According to HSE06+D3(BJ), AgAs2F12 in No. 2 has a theoretical band-gap energy of 0.00 eV. According to PET-OMat-S (machine-learned potential), Al3InN2PAs in No. 8 has a volume of 16.8 A^3/atom. At the WC level, Li2SnO3 (lithium metastannate) in No. 65 (remark: without LO-TO splitting) shows a highest phonon wavenumber at q = 0 (without LO–TO splitting) of 599 cm-1. At the PBEsol level, Ba2AuIn3 in Cm (+3% biaxial strain in the (001) plane) shows an electronic DOS in a window of about ±0.2 eV centered on the Fermi energy of 0.759 states/eV per atom, a strain-induced change in total energy of 10.46 meV atom⁻¹ and a mean biaxial stress (tension positive) of 1.812 GPa.